Im-3m V(110) on Pnma MoO3(100) was studied in r2SCAN+rVV10 with HSE06 band edges (remark: this method failed a lab check: a barrier's change between two metals on one substrate), where its n-type Schottky barrier equals 0.16 eV and its p-type Schottky barrier equals 3.04 eV.